DFT results

Ge(110) [Fd-3m] with an In6S7(100) [P21/m] overlayer by r2SCAN+rVV10 with HSE06 band edges -> valence offset (film less substrate) -0.158 eV, conduction offset (film less substrate) -0.124 eV
InP(100) [F-43m] with a FeGa3(001) [P42/mnm] overlayer by r2SCAN+rVV10 with HSE06 band edges -> valence offset (film less substrate) 0.0568 eV, conduction offset (film less substrate) -0.404 eV
BeS(111)B [F-43m] with a V2O5(001) [P21/m] overlayer by r2SCAN+rVV10 with HSE06 band edges -> valence offset (film less substrate) -1.95 eV, conduction offset (film less substrate) -3.20 eV
CuInS2(110) [I-42d] with a CsHgF3(110) [Pm-3m] overlayer by r2SCAN+rVV10 with HSE06 band edges -> valence offset (film less substrate) -1.58 eV, conduction offset (film less substrate) -0.435 eV
P63mc InN(10-10) on Pmc21 AlInN2(100) [wurtzite (11-20)] by r2SCAN+rVV10 with HSE06 band edges -> valence offset (film less substrate) 0.817 eV, conduction offset (film less substrate) -1.01 eV
SiC(110) [F-43m] with a ScPtSb(110) [F-43m] overlayer by r2SCAN+rVV10 with HSE06 band edges -> valence offset (film less substrate) 1.77 eV, conduction offset (film less substrate) 0.322 eV
CaO(100) [Fm-3m] with a BeSe(100) [F-43m] overlayer by r2SCAN+rVV10 with HSE06 band edges -> valence offset (film less substrate) 2.03 eV, conduction offset (film less substrate) 0.0584 eV
GaAs(110) [F-43m] with a Ca2V2O7(001) [P-1] overlayer by r2SCAN+rVV10 with HSE06 band edges -> valence offset (film less substrate) -3.56 eV, conduction offset (film less substrate) -0.358 eV